Task: estimate the rev-vdW-DF2 result for Ga on Te's site in free-standing monolayer 2H-MoTe2 (remark: such values missed their lab check).
Answer: donor level (+1/0) above E_v -0.09 eV, donor level (+1/0) below E_c 1.20 eV, CTL (+1/0) w.r.t. vacuum -5.17 eV, acceptor level (0/-1) above E_v 0.52 eV, acceptor level (0/-1) below E_c 0.59 eV and CTL (0/-1) w.r.t. vacuum -4.56 eV

Q: What does PBE0-D3(BJ) give for the gas-phase reaction Ti(NEt2)4 → Ti(NHEt)(NEt2)3 + C2H4 (remark: not checked against measurements)?
A: The one-step enthalpic barrier at 298 K is 254.5 kJ/mol and the entropy of activation at 298 K and 1 bar (one step) is -8 J/(mol K).

Q: What does hybrid DFT (HSE06) give for a vacant O site with NH introduced, near the interface of amorphous Al₂O₃ on amorphous InGaZnO₄ (0.2 Å into the amorphous InGaZnO4 from interface 1) (remark: one site in one model)?
A: The spin-only total magnetic moment of the supercell, charge state +2 is 0.00 μ_B.

Q: What does rev-vdW-DF2 give for the reaction Ru(C₂H₅)* + O* → Ru(CH₃CH)* + OH* on the Ru(101̄5) surface?
A: The breaking C-H bond distance at the TS is 1.40 angstrom, the length of the forming H-O bond in the transition state is 1.25 angstrom, the rigid-slab imaginary frequency at the first-order saddle point, given as a positive number is 1484 cm-1, the transition-state net Bader charge of the adsorbate is -0.78 e and the zero-point vibrational energy correction to the forward reaction barrier is -0.12 eV.